First-principles data

intermetallic IrRhPt4Al8 [P2/m] | PET-OMat-S (machine-learned potential) | E_f: -1.00 eV/atom
BaCaRuAlO6 [F-43m] | DFT-HSE06 (remark: not the ground state) | E_f: -2.33 eV/atom
MgZnSe2 (magnesium zinc selenide) [Cmmm] | DFT (LDA) (remark: doubtful: it includes the strain energy of another functional's geometry) | E_f: -0.87 eV/atom
SrRuIrGa2 [I-4m2] | r2SCAN+SOC (remark: doubtful: it includes the strain energy of another functional's geometry) | E_f: -0.45 eV/atom
intermetallic IrPt2 [P-3m1] | PET-OMAD-S (machine-learned potential) | E_f: 0.04 eV/atom
Ba2ZnAsSb [P2_1/m] | DFT-HSE06 | E_f: -1.05 eV/atom
Cd3S2Se [Fdd2] | AM05 (remark: doubtful: it includes the strain energy of another functional's geometry) | E_f: -0.57 eV/atom
intermetallic Nb2VAu [P4/mmm] | DFT-HSE06 | E_f: -0.07 eV/atom